Computed values

LC-ωPBE-D3(BJ)/SMD//B3LYP-D4 gives Si–Si bond rupture in aqueous medium with HF as the etching species (silicon represented by the cluster SiH(SiH3)2–SiH3) (1 further explicit water, etchant at 1 mol/L, associative path) (remark: this method missed its lab check) an activation free energy at 25 °C (largest rise from the reactants or any earlier minimum) of 176.0 kJ/mol and a log10(k_Eyring/s⁻¹) per bond at 25 °C with 1 mol/L etchant of -18.0.
ωB97M-V/SMD//B3LYP-D4 predicts that HF cleavage of the Si-O bond of Si(CH2CH2CF3)(CH3)2-OSiH3, a cluster model of a silylated oxide or low-k film, in water (3 further explicit waters, etchant at 1 mol/L, associative path) (remark: this method missed its lab check) has an activation free energy at 25 °C (largest rise from the reactants or any earlier minimum) of 106.1 kJ/mol, a log10(k_Eyring/s⁻¹) per bond at 25 °C with 1 mol/L etchant of -5.8 and a common logarithm of the per-bond second-order rate constant k_2 in L mol⁻¹ s⁻¹ (Eyring theory, 25 °C, infinite dilution) of -5.8.
LC-ωPBE-D3(BJ)/SMD//B3LYP-D4 predicts that the aqueous cleavage of the Ga-O bond of [Ga(OH)3-OSi(OH)3]⁻ (a cluster model of a silicate of Ga) by H3PO4 (3 further explicit waters, etchant at 1 mol/L, a path on which the metal first binds the new group) (remark: this method missed its lab check; the metal has fewer neighbors than in many solids, so may react far more easily than its film; the metal may hold too few waters; ωB97M-V's barriers on metals are below measured ones; forms with a further bridge, which can be much lower, were left out) has an activation free energy at 25 °C (largest rise from the reactants or any earlier minimum) of 38.5 kJ/mol and a log10(k_Eyring/s⁻¹) per bond at 25 °C with 1 mol/L etchant of 6.1.
ωB97M-V/C-PCM//B3LYP-D4 gives Zr-O bond breaking by HF(aq) in ZrO2 modeled as a Zr(OH)3-OZr(OH)3 cluster (4 further explicit waters, etchant at 1 mol/L, a path on which the metal first binds the new group) (remark: this method missed its lab check; the metal has fewer neighbors than in many solids, so may react far more easily than its film; the metal may hold too few waters; ωB97M-V's barriers on metals are below measured ones; forms with a further bridge, which can be much lower, were left out) an activation free energy at 25 °C (largest rise from the reactants or any earlier minimum) of 67.3 kJ/mol and a log10(k_Eyring/s⁻¹) per bond at 25 °C with 1 mol/L etchant of 1.0.
DLPNO-CCSD(T)/CBS//B3LYP-D4 plus ωB97M-V/SMD solvation gives neutral Si–O bond hydrolysis in Si(OH)2F–OSi(OH)3 (SiO2 cluster model) in water (2 further explicit waters, in pure water, an alternative to the lowest path found, associative path) (remark: this method missed its lab check) an activation free energy at 25 °C (largest rise from the reactants or any earlier minimum) of 71.3 kJ/mol.
ωB97M-V/SMD//B3LYP-D4 predicts that the aqueous cleavage of the Ge-Ge bond of Ge(OH)2-Ge on an edge of a ten-atom cage cut from germanium and capped with H, as on a (100) face (a cluster model of germanium) by F⁻ (3 further explicit waters, etchant at 1 mol/L, associative path) (remark: this method missed its lab check; ωB97M-V's barriers for Ge and SiGe are far above those from measured etch rates) has an activation free energy at 25 °C (largest rise from the reactants or any earlier minimum) of 122.5 kJ/mol, a log10(k_Eyring/s⁻¹) per bond at 25 °C with 1 mol/L etchant of -8.7 and a common logarithm of the per-bond second-order rate constant k_2 in L mol⁻¹ s⁻¹ (Eyring theory, 25 °C, infinite dilution) of -8.7.
LC-ωPBE-D3(BJ)/SMD//B3LYP-D4 predicts that the cleavage of the Si–Si bond in the Si cluster model Si(SiH3)F2-SiH3 by aqueous HF2⁻ (no further explicit waters, etchant at 1 mol/L, associative path) (remark: this method missed its lab check; with so few waters the barrier may be far off) has an activation free energy at 25 °C (largest rise from the reactants or any earlier minimum) of 73.7 kJ/mol and a log10(k_Eyring/s⁻¹) per bond at 25 °C with 1 mol/L etchant of -0.1.
ωB97M-V/SMD//B3LYP-D4 predicts that the cleavage of the Zr–O bond by H2O2 (O–O bond retained) in water for the Zr(OH)F2-OZr(OH)3 cluster model of ZrO2 (3 further explicit waters, etchant at 1 mol/L, an alternative to the lowest path found, a path on which the metal first binds the new group) (remark: this method missed its lab check; the metal has fewer neighbors than in many solids, so may react far more easily than its film; the metal may hold too few waters; ωB97M-V's barriers on metals are below measured ones; forms with a further bridge, which can be much lower, were left out) has an activation free energy at 25 °C (largest rise from the reactants or any earlier minimum) of 77.6 kJ/mol.
PBE0-D3(BJ)/SMD//B3LYP-D4 predicts that the aqueous cleavage of the Si-O bond of Si(OH)3-OC(O)CH3 (a cluster model of deposited SiO2) by HF with H3O⁺ (3 further explicit waters, etchant at 1 mol/L, its parts already together, associative path) (remark: this method missed its lab check) has an activation free energy at 25 °C (largest rise from the reactants or any earlier minimum) of 48.4 kJ/mol and a base-10 logarithm of the per-bond Eyring rate in s⁻¹ at 25 °C and a pre-associated etchant concentration of 1 mol L⁻¹ of 4.3.
PBE0-D3(BJ)/SMD//B3LYP-D4 predicts that the silicon nitride wet-etch step in which aqueous H3O⁺ breaks the Si-N bond of the model cluster SiF3-NHSiH3 by acid hydrolysis (6 further explicit waters, etchant at 1 mol/L, associative path) (remark: this method missed its lab check; ωB97M-V's Si-N barriers are far below those from measured etch rates) has an activation free energy at 25 °C (largest rise from the reactants or any earlier minimum) of 38.6 kJ/mol and a log10(k_Eyring/s⁻¹) per bond at 25 °C with 1 mol/L etchant of 6.0.
ωB97M-V/SMD//B3LYP-D4 predicts that aqueous W-O scission with H2PO4⁻ as the etching species (WO2(OH)-OWO2OH cluster for WO3) (3 further explicit waters, etchant at 1 mol/L, an alternative to the lowest path found, a path on which the metal first binds the new group) (remark: this method missed its lab check; the metal has fewer neighbors than in many solids, so may react far more easily than its film; the metal may hold too few waters; ωB97M-V's barriers on metals are below measured ones; forms with a further bridge, which can be much lower, were left out) has an activation free energy at 25 °C (largest rise from the reactants or any earlier minimum) of 43.8 kJ/mol.
ωB97M-V/C-PCM//B3LYP-D4 gives acid hydrolysis of the In–As bond in the InAs cluster model In(OH)2(H2O)-AsH2 by aqueous H3O⁺ (no further explicit waters, etchant at 1 mol/L, hydrolysis) (remark: this method missed its lab check; the metal has fewer neighbors than in many solids, so may react far more easily than its film; the metal may hold too few waters; with so few waters the barrier may be far off; ωB97M-V's barriers on metals are below measured ones) an activation free energy at 25 °C (largest rise from the reactants or any earlier minimum) of 144.5 kJ/mol and a log10(k_Eyring/s⁻¹) per bond at 25 °C with 1 mol/L etchant of -12.5.